First-principles data

Crystal & Space group & Theory & Elastic Debye temperature [K] \\
\hline
ZnMg₃Hg₃Se₇ & R3 & PET-OMat-S (machine-learned potential) & 191.0 \\
GaGeSb & P3̄m1 & PBEsol & 264.3 \\
Sb₂ScAlO₆ & R3m & MACE-MPA-0 (machine-learned potential) & 379.8 \\
Mg₂Cd₂S₃Se & Pmm2 & PBEsol & 243.4 \\
ZnSr₂Ba & P4/mmm & PBEsol & 158.8 \\
CoIrW₂ & I4/mmm & PBEsol & 410.9 \\
La₆SbPSe₄ & C2/m & PBEsol & 264.5 \\
VMo2 & P-3m1 & PBEsol & 456.5 \\
PtRuP & F4̄3m & PBEsol & 388.6 \\
ScInAl2N4 & C2/m & PBEsol & 780.0 \\
Ga₃InSb₄ & I4̄2m & PET-OMAD-S+D3(BJ) (machine-learned potential) & 221.4 \\
BaGeAs2O8 & C2/m & PBEsol & 403.7 \\